DFT results

Formula & Space group & Method & Remark & Energy of mixing from Sr2Au3Ag and Ca2Au3Ag in the Fmmm structure [meV/atom] \\
\hline
Sr-Ca-Au-Ag compound Sr$_3$CaAu$_6$Ag$_2$ & F222 & PET-OMat-S (machine-learned potential) & doubtful: the cell and its end members may not have kept one structure & 5.642 \\
SrCaAu3Ag & C2 & vdW-DF & doubtful: it includes the strain energy of another functional's geometry & 4.777 \\